First-principles data

[MACE-MPA-0 (machine-learned potential)] TaMo2MnRu2 [I4/mmm] (remark: doubtful: the cell and its end members may not have kept one structure): alloy formation enthalpy from the P4/mmm parent compounds Ta3MnRu2 and Mo3MnRu2 = 34.59 meV/atom